BaMgAsBr (space group P4/nmm, tetragonal), under biaxial strain of -1% in the (110) plane by r²SCAN (remark: without LO-TO splitting) => highest phonon wavenumber at q = 0 (without LO–TO splitting) 273 cm^-1
BaSrCa₂P₂O (space group I4mm, tetragonal), uniaxial strain ∥ [001]: +1% by r²SCAN (remark: without LO-TO splitting) => highest phonon wavenumber at q = 0 (without LO–TO splitting) 385 cm^-1
NiPdAu2In8 (space group I4/mmm) by HSE06 => incompressibility 79 GPa
Ag2CdZrS4 (space group I-42m) by PET-MAD-S 1.6+D3(BJ) (machine-learned potential) => shear modulus (VRH average) 8.56 GPa, Hill-averaged Young's modulus 24.52 GPa, c11 69.86 GPa, c12 60.34 GPa, c13 55.29 GPa, c33 68.02 GPa
Ge₂SSe (space group R-3m, rhombohedral) by SCAN+rVV10 => mean atomic volume 20.6 Å³ per atom
RbInMo2O8 (space group P-3m1) by LDA => ΔH_f -2.29 eV per atom
Ba₂P (space group I4/mmm, tetragonal) by r²SCAN => density of electronic states g(E) within roughly 0.2 eV on either side of the Fermi level 0.550 states/eV per atom, shear modulus (VRH average) 16.61 GPa, Hill-averaged Young's modulus 41.79 GPa, c11 49.72 GPa, c12 7.61 GPa, c13 19.35 GPa
ScAlN2 (space group R-3m), +3% biaxial strain in the (0001) plane by r²SCAN-L => mean atomic volume 10.3 Å³ per atom
Ba₂CdWO₆ (space group I4/m, tetragonal), under an applied pressure of 2 GPa by r²SCAN => mean atomic volume 14.4 Å³ per atom
HfZr₄Ag (space group P4/mmm, tetragonal) by r²SCAN => density of electronic states g(E) within roughly 0.2 eV on either side of the Fermi level 1.058 states/eV per atom, isotropically averaged Drude plasma energy 3.790 eV, Drude ħω_p (ab-plane component) 4.239 eV, ρ_0λ averaged over transport directions 12.34 10⁻¹⁶ Ω m², basal-plane ρλ 9.533 10⁻¹⁶ Ω m², out-of-plane (c-axis) ρλ product 29.96 10⁻¹⁶ Ω m²
CsRb5Au4I2 (space group C2) by HSE06 => ΔH_f -0.70 eV per atom
Zn3S2Te (space group P3m1), -0.5% biaxial strain in the (0001) plane by r²SCAN => energy relative to the unstrained structure 0.554 meV per atom, mean biaxial stress (tension positive) -0.696 GPa
Cs₂AgAs (space group Cmcm, orthorhombic) by MGGAC (remark: doubtful) => m_e* 0.42 m_0
BaSrCrTaO₆ (space group F-43m, cubic), under an applied pressure of 4 GPa by HSE12 (remark: not the ground state) => calculated band-gap energy 4.42 eV
Mg₃Zn₃Se₅Te (space group P3m1, trigonal) by PBEsol => mean atomic volume 25.2 Å³ per atom
ZnCuAg₄ (space group C2/m, monoclinic) by PET-MAD-S 1.6 (machine-learned potential) => incompressibility 95 GPa
MoPt2Au (space group P4/mmm), on the lattice of MoPt2Cu by r²SCAN => average nearest-neighbor distance 2.673 angstrom, average distance from the Au site to its 12 nearest neighbors 2.766 angstrom
Cs₂Rb₂AuBr₃ (space group Cmmm, orthorhombic) by PBEsol (remark: doubtful) => m_e* 0.63 m_0
CaMgAsI (space group R-3m, rhombohedral), cell parameters taken from CaMgSbI by r²SCAN+D3(BJ) => lowest Γ-point phonon frequency excluding acoustic modes (imaginary reported as negative) 35.98 cm^-1
4H-zinc(II) sulfide, uniaxial strain ∥ [0001]: +1% by HSE06 => calculated band-gap energy 3.24 eV; vs experiment: unstrained ZnS (4H, P63mc): band gap = 3.85 eV
CeSnO₄ (space group P4/mmm, tetragonal) by RPA@r²SCAN => mixing energy relative to CeO₂ and SnO₂ in the Fm-3m structure 142.3 meV per atom
AgInTe2 (space group I-42d) by r²SCANh => calculated minimum direct band gap 1.081 eV; vs experiment: smallest direct gap = 1.12 eV (300 K, absorption)
Na₃ZnF₆ (space group C2/m, monoclinic) by HSE06 (remark: doubtful: this method may have relaxed the cell to another structure than the given one) => density of electronic states g(E) within roughly 0.2 eV on either side of the Fermi level 0.504 states/eV per atom
NaLa₂TaO₆ (space group P2₁/c, monoclinic), under biaxial strain of -1.6% in the (010) plane by r²SCAN+SOC => energy relative to the unstrained structure 4.059 meV per atom, mean biaxial stress (tension positive) -3.001 GPa